r²SCAN gives NbMo (space group Cmmm) a lattice constant a of 3.224 Å, a lattice constant b of 4.596 Å, a lattice constant c of 4.504 Å, a density of 9.398 g/cm³, a mean distance to the nearest neighbour of 2.770 Å and a shortest distance from Mo to its first shell of neighbours of 2.770 Å.
PBEsol predicts that ordered NiGe0.25Si0.75 (space group No. 4) (pressurized to 8 GPa) has a lattice constant a of 5.139 Å, a lattice constant b of 5.500 Å, a lattice constant c of 6.596 Å, a density of 6.977 g/cm³, a mean distance to the nearest neighbour of 2.256 Å and a shortest distance from Ge to its first shell of neighbours of 2.301 Å.
PBEsol gives ordered Hf0.5Zr0.5O2 (space group No. 115) (+2.4% biaxial strain parallel to (001)) a lattice constant a of 3.655 Å, a lattice constant c of 5.108 Å, a density of 8.121 g/cm³, a mean distance to the nearest neighbour of 2.090 Å, a shortest distance from O to its first shell of neighbours of 2.085 Å and a longest distance from O to its first shell of neighbours of 2.095 Å.
PBEsol gives Mn2FePtNi12 (space group No. 47) a lattice constant a of 3.516 Å, a lattice constant b of 7.068 Å, a lattice constant c of 7.082 Å, a density of 10.05 g/cm³, a mean distance to the nearest neighbour of 2.468 Å and a shortest distance from Fe to its first shell of neighbours of 2.449 Å.
PBEsol gives Ga4AsN3 (space group No. 215) a lattice constant a of 4.799 Å, a density of 5.947 g/cm³ and a mean distance to the nearest neighbour of 2.053 Å.
PBE predicts that CdTe has a lattice constant a of 6.629 Å, a density of 5.474 g/cm³ and a mean distance to the nearest neighbour of 2.870 Å. Measurements on it find a = 6.48 Å (zincblende, 300 K) and a density of 5.84 g/cm³.
PBEsol gives a sheet of W2MoReSeS7 a lattice constant a of 3.177 Å, a lattice constant b of 10.91 Å, a mean distance to the nearest neighbour of 2.398 Å and a height between the outermost atoms of 3.288 Å.
PBE predicts that TiYAl2O6 (space group No. 164) has a lattice constant a of 3.311 Å, a lattice constant c of 11.65 Å, a density of 4.306 g/cm³ and a mean distance to the nearest neighbour of 1.935 Å.
r²SCAN predicts that ordered Ta0.25Nb0.75Si0.75Ge0.25 (space group No. 6) (ε_[001] = +2.4%, uniaxial) has a lattice constant a of 4.990 Å, a lattice constant b of 3.352 Å, a lattice constant c of 7.826 Å, a density of 7.821 g/cm³, a mean distance to the nearest neighbour of 2.590 Å and a shortest distance from Ta to its first shell of neighbours of 2.609 Å.
PBE gives MgNi3C2 (space group No. 181) a lattice constant a of 4.739 Å and a lattice constant c of 8.934 Å.
PBEsol predicts that ordered In0.75Ga0.25As0.25Sb0.75 (space group No. 8) (ε_[100] = -1.5%, uniaxial) has a lattice constant a of 14.52 Å, a lattice constant b of 4.474 Å, a lattice constant c of 7.780 Å, a density of 5.695 g/cm³, a mean distance to the nearest neighbour of 2.640 Å and a shortest distance from In to its first shell of neighbours of 2.644 Å.
LDA gives ordered In0.75Al0.25As (space group No. 8) a lattice constant a of 13.87 Å, a lattice constant b of 4.185 Å, a lattice constant c of 7.243 Å, a density of 5.385 g/cm³, a mean distance to the nearest neighbour of 2.518 Å and a β of the conventional cell of 100.0 °.
r²SCAN predicts that HfMoN2 (space group P-3m1) (+2.25% uniaxial strain along [1-100]) has a lattice constant a of 3.004 Å, a lattice constant c of 5.727 Å, a density of 11.38 g/cm³, a mean distance to the nearest neighbour of 2.236 Å, a shortest distance from N to its first shell of neighbours of 2.234 Å and a longest distance from N to its first shell of neighbours of 2.248 Å.
PBE gives a sheet of SnO a lattice constant a of 3.850 Å, a mean distance to the nearest neighbour of 2.257 Å and a height between the outermost atoms of 2.359 Å.
r2SCAN+rVV10 predicts that ordered MoS0.5Se0.5Te (space group No. 156) (-1% biaxial strain parallel to (0001)) has a lattice constant a of 3.350 Å, a lattice constant c of 13.55 Å, a density of 7.034 g/cm³, a mean distance to the nearest neighbour of 2.585 Å, a shortest distance from Se to its first shell of neighbours of 2.549 Å and a longest distance from Se to its first shell of neighbours of 2.549 Å.
r²SCAN gives MgSc2GeO6 (space group P21/c) (at 10 GPa) a lattice constant a of 4.939 Å, a lattice constant b of 5.280 Å, a lattice constant c of 8.769 Å, a density of 4.947 g/cm³, a mean distance to the nearest neighbour of 1.914 Å and a shortest distance from O to its first shell of neighbours of 1.848 Å.